DFT results

At the harmonic transition-state theory on optB88-vdW//rev-vdW-DF2 level, the reaction Ru(C2H5)Cp(CO)2* → Ru(C2H5)(CO)2* + (Cp)* on Ru(10-11) (remark: the same calculation in rev-vdW-DF2 missed its lab check on barriers; DFT didn't follow the whole path) shows a decadic logarithm of the forward rate coefficient in s⁻¹ at 200 °C of 10.8, a decadic logarithm of the forward rate coefficient in s⁻¹ at 300 °C of 11.2, a decadic logarithm of the forward rate coefficient in s⁻¹ at 400 °C of 11.5, a log10 of the reverse rate constant in s⁻¹ at 300 °C, per site at unit coverages of -2.4 and a log10 of the probability of reaction per surface impingement from the gas at 300 °C of 0.0.
According to harmonic transition-state theory on RPBE//rev-vdW-DF2, the elementary step *SiI$_3$CH$_2$CHCH$_2$ → *SiI$_2$CH$_2$CHCH$_2$ + *I on the Ni/Si-terminated (010) facet of NiSi in the cell setting with b < a < c has a decadic logarithm of the forward rate coefficient in s⁻¹ at 200 °C of 10.2, a decadic logarithm of the forward rate coefficient in s⁻¹ at 300 °C of 10.7, a decadic logarithm of the forward rate coefficient in s⁻¹ at 400 °C of 11.0, a log10 of the reverse rate constant in s⁻¹ at 300 °C, per site at unit coverages of -1.6 and a log10 of the probability of reaction per surface impingement from the gas at 300 °C of -5.2.
According to harmonic transition-state theory on optB88-vdW//rev-vdW-DF2, the reaction Si3H8* → SiH3SiHSiH3* + H* on Si-terminated C54-TiSi2(111) precovered with 4.4 CH3CH(CH3)O per nm² (1.36 nm² cell) (remark: the same calculation in rev-vdW-DF2 missed its lab check on clean surfaces' barriers; the surface itself rearranges; the layer rearranges into a lower form than its reference; an adsorbed state may be short-lived; it may split as it lands; the layer has a lower arrangement that the search missed; counts from the reactant's rearranged layer; the top may be too high, as its layer is in a higher form than the reactant's; the search may have missed a lower arrangement of the layer) has a decadic logarithm of the forward rate coefficient in s⁻¹ at 200 °C of -13.5, a decadic logarithm of the forward rate coefficient in s⁻¹ at 300 °C of -9.6 and a decadic logarithm of the forward rate coefficient in s⁻¹ at 400 °C of -6.7.
According to harmonic transition-state theory on rev-vdW-DF2, the reaction Sc(MeCp)3* → Sc(MeCp)2* + (MeCp)* on Al/Sc-terminated Al3Sc(111) precovered with 6.9 H per nm² (in-plane cell area 2.03 nm²) (remark: this method missed its lab check on clean surfaces' barriers; the surface itself rearranges; the barrier may be too high, as the path starts above the reactants' lowest state; the search may have missed a lower arrangement of the layer; no saddle was found on the path; may be too fast, as any rise to the separated fragments isn't counted) has a decadic logarithm of the forward rate coefficient in s⁻¹ at 200 °C of 8.0, a decadic logarithm of the forward rate coefficient in s⁻¹ at 300 °C of 9.0 and a decadic logarithm of the forward rate coefficient in s⁻¹ at 400 °C of 9.7.